compound & symmetry & system & functional & result \\
\hline
Ta$_{2}$VMo$_{3}$ (110) surface & P4/mmm & t$_{film}$ = 8.9 Å & DFT-r2SCAN & average nearest-neighbour interatomic distance 2.645 Å; separation of the film's two opposite outermost atomic planes 6.769 Å; minimum nearest-neighbour distance 2.506 Å \\
PdAgTl$_{2}$Cl$_{6}$ & Fm$\bar{3}$m & Sn dopant on a Tl site, on 1 of 8 sublattice sites & PET-OMAD-S (machine-learned potential) & ΔE$_{sub}$ 0.6 eV \\
SnTeS$_{4}$ & C2/m & sheet, 2L & HSE12 & calculated energy band gap 1.5 eV \\
MgYPdAg & F$\bar{4}$3m & - & DFT-r2SCAN & average volume per atom 20 A^3/atom \\